Computed values

MoO2Cl2 adsorbed on a full inhibitor layer of butyltrihydroxysilane (bound by Si(nBu)(OH)3 + H* → SiC4H11O2* + H2O; 2.8 per nm²), less one molecule per cell, on a-SiO₂ (4.1 OH/nm²) (1.45 nm² cell, gas at 10 Pa) was studied in transition-state theory on r2SCAN+rVV10 (remark: not checked against measurements; one patch of a glass that a learned potential made; the slab has a lower form; with estimated vibrations), where its log10 of the fractional coverage of physisorbed or chemisorbed intact molecules in equilibrium with the gas at 400 °C, not counting reactions equals -6.3.

SiH3Cl adsorbed on amorphous Si₃N₄ with 4.3 NH₂ and 4.3 NH per 100 Å² of surface (1.16 nm² cell, gas at 10 Pa) was studied in transition-state theory on optB88-vdW//r2SCAN+rVV10 (remark: not checked against measurements; one patch of a glass that a learned potential made; the slab has a lower form), where its log10 of the fractional coverage of physisorbed or chemisorbed intact molecules in equilibrium with the gas at 250 °C, not counting reactions equals -5.3.

Within transition-state theory on rev-vdW-DF2//r2SCAN+rVV10, HfCl4 adsorbed on a full inhibitor layer of butylamine (bound by BuNH2 → C4H10N* + ½ H2; 6.1 per nm²), less one molecule per cell, on pristine W(110) (1.48 nm² cell, gas at 10 Pa) (remark: not checked against measurements; with estimated vibrations) is found to have a log10 of the fractional coverage of physisorbed or chemisorbed intact molecules in equilibrium with the gas at 250 °C, not counting reactions of -9.9.

Within transition-state theory on rev-vdW-DF2//r2SCAN+rVV10, tetrakis(dimethylamido)titanium adsorbed on a full inhibitor layer of acetic acid (bound by AcOH → C2H3O2* + ½ H2; 7.6 per nm²) on pristine Ru(0001) (1.57 nm² cell, gas at 10 Pa) (remark: not checked against measurements; with estimated vibrations) is found to have a log10 of the fractional coverage of physisorbed or chemisorbed intact molecules in equilibrium with the gas at 250 °C, not counting reactions of -11.2.